First-principles data

amorphous HfO2 with 6.7 OH per nm², reaction O-H* + MoF6 → O-MoF5* + HF (with that O pulled off the surface), 1.19 nm² cell by r²SCAN+rVV10 (remark: one patch of a glass that a learned potential made; other bonds change too) → d<sub>TS</sub>(H–F) of the bond formed in the reaction 1.02 Å, d<sub>TS</sub>(Mo–O) of the bond formed in the reaction 1.71 Å, d<sub>TS</sub>(O–H) of the bond cleaved in the reaction 1.39 Å, lower limit of the transition-state imaginary frequency 86 cm⁻¹
SiO<sub>2</sub>(101) (α-cristobalite, 4.9 single silanols/nm²), reaction O-H* + NbF5 → O-NbF4* + HF (first ligand exchange), calculated in a cell of 1.63 square nanometers by r²SCAN+rVV10 → TS bond length of the new H-F bond 1.62 Å, TS bond length of the new Nb-O bond 2.03 Å, TS bond length of the scissile O-H bond 1.01 Å, TS bond length of the scissile Nb-F bond 1.97 Å
Cu2O(100) with 5.6 bridging OH per nm² (a model of copper's native oxide), reaction O-H* + WF6 → O-WF5* + HF, 1.43 nm² cell by r²SCAN+rVV10 → d<sub>TS</sub>(H–F) of the bond formed in the reaction 1.13 Å, d<sub>TS</sub>(W–O) of the bond formed in the reaction 1.99 Å, d<sub>TS</sub>(O–H) of the bond cleaved in the reaction 1.23 Å, d<sub>TS</sub>(W–F) of the bond cleaved in the reaction 2.17 Å, lower limit of the transition-state imaginary frequency 662 cm⁻¹, ΔZPE‡ relative to the separated reactants -0.08 eV
hydroxylated α-Al2O3(0001), with 15.3 bridging OH per nm², reaction O-H* + (O)2MoF4* → (O)3MoF3* + HF (later ligand exchange; following O-H* + MoF6 → O-MoF5* + HF and then O-H* + O-MoF5* → (O)2MoF4* + HF; the grafted Mo is bonded to two O and one OH of the surface), 1.37 nm² cell by r²SCAN+rVV10 → d(H–F) at the TS (bond formed) 1.17 Å, d(O–H) at the TS (bond cleaved) 1.18 Å, d(Mo–F) at the TS (bond cleaved) 2.62 Å, lower limit of the transition-state imaginary frequency 317 cm⁻¹
amorphous Ta2O5 with 4.7 OH per nm², reaction O-H* + MoOF4 → O-MoOF3* + HF, 1.27 nm² cell by r²SCAN+rVV10 (remark: one patch of a glass that a learned potential made; the slab has a lower form) → d<sub>TS</sub>(H–F) of the bond formed in the reaction 1.04 Å, d<sub>TS</sub>(Mo–O) of the bond formed in the reaction 1.82 Å, d<sub>TS</sub>(O–H) of the bond cleaved in the reaction 1.35 Å, d<sub>TS</sub>(Mo–F) of the bond cleaved in the reaction 2.37 Å, lower limit of the transition-state imaginary frequency 36 cm⁻¹, ΔZPE‡ relative to the separated reactants 0.02 eV